Simulation summary

Au2Li (space group #65) by DFT (PBEsol) (remark: doubtful) => volume per atom 17.0 Å^3/atom
ordered SnS0.75Se1.25 (space group #8), biaxially strained by +1% in the (100) plane by DFT-LDA => energy relative to the unstrained structure 1.787 meV per atom, ⟨σ_∥⟩ (tension positive) 1.200 GPa
AlN (space group Fm-3m), at 3 GPa by PET-MAD-S 1.6 (machine-learned potential) => enthalpy referenced to the hexagonal wurtzite (WZ) structure 117.1 meV per atom
As2Ga3Sb (space group #44) by MACE-MPA-0+D3(BJ) (machine-learned potential) => min. optical phonon freq. at Γ (imag. as negative) 61.27 cm⁻¹